[DFT (LDA)] 1T-hafnium(IV) sulfide, +2.4% biaxial strain in the (0001) plane: energy relative to the unstrained cell = 12.14 meV/atom, mean in-plane stress, positive in tension = 3.899 GPa
[DFT-PBE] Nb3Zr2CN4 in Immm, orthorhombic, -3% biaxial strain in the (001) plane, other dimensions held: energy relative to the unstrained cell = 46.53 meV/atom, mean in-plane stress, positive in tension = -22.95 GPa
[PET-MAD-S 1.6 (machine-learned potential)] Mo3TaAs4 in Cmc21, orthorhombic, +2.25% shear strain between [001] and [010]: energy relative to the unstrained cell = 2.993 meV/atom, shear stress = 2.454 GPa
[DFT-PBE] Ga4P3N in Cm, monoclinic, +2.4% biaxial strain in the (010) plane: energy relative to the unstrained cell = 11.87 meV/atom, mean in-plane stress, positive in tension = 4.256 GPa
[DFT-PBEsol] TiSn2Ba3O9 in P4/mmm, tetragonal, +1.6% biaxial strain in the (100) plane, other dimensions held: energy relative to the unstrained cell = 7.355 meV/atom, mean in-plane stress, positive in tension = 5.600 GPa
[PET-OMat-S (machine-learned potential)] Ba3ZrHf2O9 in P4/mmm, +0.5% biaxial strain in the (001) plane: energy relative to the unstrained cell = 0.784 meV/atom, mean in-plane stress, positive in tension = 1.657 GPa
[PET-OMat-S (machine-learned potential)] nickelous oxide in R-3m, rhombohedral, +3% biaxial strain in the (11-20) plane, other dimensions held: energy relative to the unstrained cell = 21.74 meV/atom, mean in-plane stress, positive in tension = 11.59 GPa
[DFT-PBEsol] ordered Mg0.5Zn0.5O in P3m1, trigonal, +2% biaxial strain in the (0001) plane: energy relative to the unstrained cell = 5.320 meV/atom, mean in-plane stress, positive in tension = 3.426 GPa